DFT (r2SCAN) predicts that the (010) facet of SrPd₂Al intermetallic (Pmmn) (13.7 Å film) has a vacuum work function of 3.57 eV.
DFT (r2SCAN) gives the (001) facet of Nb₈V₂Mo intermetallic (C2/m) (10.6 Å film) a vacuum work function of 3.84 eV.
hybrid DFT (HSE06) gives an alpha-Fe(110) slab (11.8 Å film) a vacuum work function of 5.04 eV. Experimentally, it has a work function of 5 eV (single crystal, (110) face).
vdW-DF2 predicts that the (010) surface of Pd5Se (C2/m) (4.3 Å film) has a vacuum work function of 5.28 eV.
HISS predicts that the (110) facet of tungsten ruthenium cobalt silicide (WRu₃CoSi₅) (P4mm) (4.1 Å film) has a vacuum work function of 4.93 eV.
DFT (PBEsol) gives the (001) surface of RuAsTe (P21/c) (5.9 Å film) a vacuum work function of 4.80 eV.
DFT (PBEsol) gives a (112̄0)-oriented film of PtAu₃ intermetallic (about 7 Å thick ({110} on the underlying cubic axes)) a vacuum work function of 5.11 eV.
r2SCAN+rVV10 predicts that the (110) surface of CaZn (Pm-3m) (5.1 Å film) has a vacuum work function of 3.12 eV.
DFT (PBEsol) gives the (101) surface of TaRh (P4/mmm) (13.7 Å film) a vacuum work function of 4.52 eV.
DFT (r2SCAN) predicts that a La₆PAs₅(010) slab (C2/m) (19.4 Å film) has a vacuum work function of 3.42 eV.
DFT (LDA) predicts that the (110) surface of NiCuTe (F-43m) (6.1 Å film) has a vacuum work function of 4.99 eV.
AM05 gives the (110) surface of TaPd (P4/mmm) (3.9 Å film) a vacuum work function of 3.84 eV.
hybrid DFT (HSE06) predicts that the (110) facet of EuHg intermetallic (Pm3̄m) (8.1 Å film) has a vacuum work function of 2.84 eV.
hybrid DFT (HSE06) gives the (101̄1) facet of Pt₇Ag₆ intermetallic (R3̄m) (4.5 Å film) a vacuum work function of 4.76 eV.
hybrid DFT (HSE06) predicts that the (110) surface of La3GaO (P4/mmm) (5.3 Å film) has a vacuum work function of 2.73 eV.
DFT (r2SCAN) predicts that a (010) film of Sc5HfZn6 (about 14 Å thick ({110} on the underlying cubic axes), with Zr for the outermost Sc) has a vacuum work function of 4.03 eV.